1. orthorhombic Hf2GeSiO8 (space group Cmmm, orthorhombic), neutral H in an interstitial position, relative to the pure elements, supercell of 24 atoms: r2SCAN+D3(BJ)-ATM E_form 0.92 eV
2. orthorhombic BaIn2S2Se2 (space group Cccm, orthorhombic), neutral Ba-on-In antisite defect, relative to the pure elements, supercell of 28 atoms: GGA-PBEsol (remark: doubtful) E_form -0.89 eV
3. orthorhombic W2Mo2Ir3Pt (space group Pmm2, orthorhombic), neutral Pt-on-Mo antisite defect, relative to the pure elements, supercell of 32 atoms: r2SCAN+SOC (remark: doubtful: it includes the strain energy of another functional's geometry) E_form 0.48 eV
4. monoclinic Ga2AlAs3 (space group Cc, monoclinic), neutral As vacancy (site 2 of 3), relative to the pure elements, supercell of 48 atoms: r²SCAN (remark: doubtful) E_form 3.75 eV
5. orthorhombic Ga5Al3AsSb7 (space group Pmm2, orthorhombic), neutral Ga-on-Al antisite defect (site 3 of 3), relative to the pure elements, supercell of 32 atoms: LDA (remark: doubtful: it includes the strain energy of another functional's geometry) E_form 0.23 eV
6. BaSrMg4 (space group F-43m), neutral Sr vacancy, 24-atom cell, from the pure elements: GGA-PBEsol (remark: doubtful) E_form 1.68 eV
7. orthorhombic CdZn5O6 (space group C222, orthorhombic), neutral O vacancy (next to 1 Cd and 3 Zn), relative to the pure elements, supercell of 24 atoms: r2SCAN+D4 (remark: doubtful: it includes the strain energy of another functional's geometry) E_form 3.66 eV
8. tetragonal TaW2 (space group I4/mmm, tetragonal), neutral N in an interstitial position, in the tungsten-rich limit, using a cell of 27 atoms: optB88-vdW (remark: doubtful: it includes the strain energy of another functional's geometry) E_form -0.87 eV